Formula	Space group	System	Functional	Combined contribution of all beryllium atoms to the net spin magnetisation [electrons]	Combined contribution of all gallium atoms to the net spin magnetisation [electrons]	Combined contribution of all nitrogen atoms to the net spin magnetisation [electrons]
wurtzite GaN	#186	nearest-neighbor Va_Ga–Be_Ga pair, charge -1, spin 3/2, about C1 symmetry	PBEsol on HSE06 geometries	0.00	0.02	2.98